DFT results

HSE06 hybrid DFT run on (ScxIn1−x)2Si2O7 (x = 0.1) [C2/m], random-alloy phase finished: calculated band gap = 4.9 eV
r²SCAN+rVV10 run on ordered Hg0.75Cd0.25Br2 [R-3m] finished: calculated band gap = 2.0 eV
HSE06 hybrid DFT run on CuGa(S1−xSex)2 (x = 0.375) [I-42d], random-alloy phase finished: calculated band gap = 1.8 eV
HSE06 hybrid DFT run on AgGa(Te1−xSx)2 (x = 0.9) [I-42d], random-alloy phase finished: calculated band gap = 1.9 eV